Simulation summary

- InAl7N8 (Cm), point defect Pt_Al, ordered alloy, Wyckoff position 2a, coordinated by 4 N at an average distance of 1.91 Å: r2SCAN distance from the Pt atom to its nearest neighbour, N (charge +2) 2.00 Å, displacement of the Pt atom from the lattice site (charge +2) 0.01 Å, distance from the Pt atom to its nearest neighbour, N (charge +1) 2.03 Å, displacement of the Pt atom from the lattice site (charge +1) 0.02 Å, distance from the Pt atom to its nearest neighbour, N (charge 0) 2.13 Å, displacement of the Pt atom from the lattice site (charge 0) 0.08 Å